Computed values

Compound	Space group	Functional	Magnetic moment per atom [μ_B/atom]
cadmium tin copper oxide CdSn3Cu2O6	P4mm, no. 99	PBE+D3(BJ)	0.02